Calculated properties

We ran DD-r2SCANH with spin-orbit coupling on AlTaBr8 (Cmcm) and found that its lowest direct band-to-band transition energy minus band gap in DD-r2SCANH is 0.05 eV.
We ran r2SCAN+rVV10 on a (120)-oriented surface of C₂HN₇O₆ (P2₁/c, No. 14) and found that its surface energy per unit area is 0.2 J/m2.